crystal; space group; theory; remark; net moment [μB/atom]
Ba2P2Se6 (barium hexaselenodiphosphate(IV)); P2_1/c, No. 14; r²SCAN+rVV10; -; 0.00
Ag2SnSeS2; Cmc21; DFT-HSE06; -; 0.00
Rb2S3; Cmc21; DFT-PBEsol; -; 0.00
Sr3MgO; Pm-3m, No. 221; DFT-r2SCAN; the magnetic order is undecided; 0.07
BaHoAgSe3; Cmcm, No. 63; r²SCAN+rVV10; 4f moments left out; 0.00
HfTe4; P2_1/m, No. 11; DFT-HSE06; -; 0.00
CuMnO3F; C2/m; r²SCAN+U+rVV10; -; 0.50
MnRh; Pm-3m; DFT-r2SCAN; the magnetic order is undecided; 0.00
Y2CTe; R-3m; DFT-HSE06; -; 0.00
Hf2ON; R-3m, No. 166; optB86b-vdW; -; 0.00
CaBi2O(BO3)2; P6_3/m, No. 176; r²SCAN+rVV10; -; 0.00
MgZnS2; Pna21; HSEsol; -; 0.00